DFT results

When Cu_Si in 3C-silicon carbide (3C polytype, charge -2, spin 1/2, about C1 symmetry, nucleus: Cu with 4 C at 2.01 to 2.04 Å, part of the defect and with the most spin) is calculated with DD-PBE0 on HSE06 geometries (remark: transition-metal guests' couplings missed their lab check; much of the isotropic part may be the PAW potential's error; the orbital term is left out, and may be large), the A_iso(⁶³Cu) is -129 MHz.
We ran PBEsol on HSE06 geometries on the S_O–Cu_i center in α-quartz silica (charge 0, spin 1/2, about C1 symmetry, nucleus: Cu with 2 O at 2.15 to 2.22 Å, 1 S at 2.22 Å and 1 Si at 2.26 Å, part of the defect and with the most spin) (remark: transition-metal guests' couplings missed their lab check; this charge is never the stable one; much of the isotropic part may be the PAW potential's error; the orbital term is left out, and may be large) and found that its A_iso(⁶³Cu) is 1434 MHz.
When Mg on Al's site next to interstitial Cu in α-Al2O3 [R-3c] (charge -1, spin 1/2, about C3 symmetry, nucleus: Cu with 2 Al at 2.12 to 2.35 Å and 6 O at 2.14 to 2.18 Å, part of the defect, 2.12 Å from the atom with the most spin) is calculated with PBEsol on HSE06 geometries (remark: transition-metal guests' couplings missed their lab check; this charge is never the stable one), the A_iso(⁶³Cu) is 2111 MHz and the ⁶³Cu anisotropic hyperfine constant b (A∥ = a + 2b) is 52.2 MHz.